compound	space group	case	theory	remark	result
rhombohedral Ti3MoC3N (11-20)	R3m, #160	t_film = 7.6 Å	PBEsol	-	work function 3.86 eV
orthorhombic CoPSe (010)	Pca21, #29	t_film = 11.1 Å	HSE06	-	calculated band gap 1.50 eV
La6CuSe5	C2/m	(010) surface, 6.4 Å film	HSE06	-	density of states within about 0.2 eV of the Fermi level 0.490 states/eV per atom
orthorhombic MnFeAl2	Cmcm, #63	neutral point defect v(Mn), 32-atom supercell	PBEsol	-	largest shift of a host atom 0.132 Å
monoclinic InAlS2 (110)	C2/m, #12	t_film = 10.1 Å	LDA	-	surface energy 0.71 J/m2
CaScCuS3	Cmcm	-	r2SCAN	-	lattice constant a 3.741 Å; lattice constant b 12.47 Å; lattice constant c 9.747 Å
YAg2Al	Fm-3m	(110) surface, 4.8 Å film	HISS	-	calculated band gap 0.00 eV
tetragonal MgZr2Mo (110)	P4/mmm, #123	t_film = 9.6 Å	HSE12s	-	calculated band gap 0.00 eV
layered LiCrO2	R-3m	P substituting for O, 1 in 14	mBJ	not the ground state	net spin moment of the cell 20 μB; largest spin moment on one atom 2.728 μB
orthorhombic FrCuO2	Cmcm, #63	-	r2SCAN+D4	-	formation energy -1.11 eV/atom
monoclinic NiCo2Se4 (010)	C2/m, #12	t_film = 5.3 Å	LDA	-	work function 5.28 eV
HfPtNiIn	F-43m	(110) surface, 6.8 Å film	r2SCAN	-	surface energy 1.48 J/m2